Calculated properties

According to LDA, copper(II) selenide (F-43m, #216) (remark: doubtful: it includes the strain energy of another functional's geometry) has a formation enthalpy of -0.09 eV atom⁻¹. Experiment gives CuSe (α, P63/mmc) a formation enthalpy of -39.5 kJ/mol (298.15 K, direct synthesis calorimetry).
According to SevenNet-l3i5 (machine-learned potential), NbTa3C4 (Pm-3m, #221) (+1.6% equibiaxial strain in (001)) has a strain energy of 12.62 meV per atom and an average in-plane stress (σxx + σyy)/2 (tensile > 0) of 10.89 GPa.